Calculated properties

As6In7P in R3m
functional: PET-OMat-S (machine-learned potential)
remark: without LO-TO splitting
highest zone-center phonon frequency: 294 cm⁻¹

Cd2Ga2O5 in R3m, on the lattice of Cd2In2O5
functional: MACE-MPA-0 (machine-learned potential)
remark: without LO-TO splitting
highest zone-center phonon frequency: 483 cm⁻¹

ordered Cd0.2Zn0.8Se0.2Te0.8 in R3m, -2.4% biaxial strain in the (10-10) plane
functional: Stillinger-Weber (force field)
volume: 27.5 Å³ per atom

AuHf2Mo in Fm-3m
functional: PBEsol
remark: without LO-TO splitting
highest zone-center phonon frequency: 179 cm⁻¹

AlBrClI in P2_1/m
functional: r2SCAN+D3(BJ)
volume: 35.9 Å³ per atom

CaS3 in P-42_1m
functional: BEEF-vdW
formation energy: -1.02 eV per atom

Mg2CdZnS4 in P-42m
functional: LDA
volume: 21.5 Å³ per atom

F6MgZn2 in P-31m
functional: r2SCAN
lattice constant a: 5.097 Å
lattice constant c: 4.435 Å
density: 4.478 g/cm³
mean distance to the nearest neighbour: 2.019 Å